Calculated properties

Mg₂MnCl₆ (space group No. 12), 2D sheet, number of layers: 2 by rVV10 => cleaving energy 0.25 J/m2
AlInGa₂As₄ (space group No. 111) by r2SCAN => max. Γ phonon freq. (computed cell) 352.2 1/cm, energy relative to the composition-weighted average of AlGa₃As₄ and AlIn₃As₄ in their P4̄3m forms 14.52 meV/atom